Simulation summary

compound  symmetry  system  observed  functional  remark  result
CaAg2  Imma  -  -  PBEsol  -  density of states within about 0.2 eV of the Fermi level 0.374 states/eV per atom
LaYInAl  F-43m  -  -  MACE-MPA-0 (machine-learned potential)  -  shear modulus (Hill average) 23.05 GPa; Young's modulus (Hill average) 60.56 GPa; elastic constant C11 69.14 GPa; elastic constant C12 46.76 GPa; elastic constant C44 37.23 GPa; Poisson's ratio (Hill average) 0.314
Ba3As5PN8O6  P1  -  -  r2SCAN  -  calculated band gap 3.71 eV
KFePb2O6  R3  -  -  PBEsol  not the ground state  net magnetic moment 0.27 μB/atom
KRhSe2  R3m  -  -  rev-vdW-DF2  -  formation energy -0.68 eV/atom
ScRhZn3Cd  R3m  -  -  HSE06  -  formation energy -0.41 eV/atom
Cd4HgSeTe4  I-4  -2.4% uniaxial strain along [110]  -  r2SCAN  -  volume 33.7 Å³/atom
Bi2Te3-type In2Te3  -  +2.4% uniaxial strain along [0001]  -  HSE06+D3(BJ)  -  density of states within about 0.2 eV of the Fermi level 0.170 states/eV per atom; energy relative to the unstrained cell 2.323 meV/atom; uniaxial stress, positive in tension 1.016 GPa
TiAl  Pnma  -  TiAl (L10 (γ), P4/mmm): formation enthalpy -75.3 kJ/mol, or -0.39 eV/atom (298 K)  PBEsol  -  formation energy -0.39 eV/atom
Pt2Mo-type MoNi2  -  -  -  PET-MAD-S 1.6 (machine-learned potential)  -  lowest optical phonon at the zone centre (negative if imaginary) 154.7 cm⁻¹
Y4CS2  Cmmm  -  -  r2SCAN  -  volume 22.7 Å³/atom
RbGeP  R3m  -  -  PET-OMAD-S (machine-learned potential)  -  volume 26.3 Å³/atom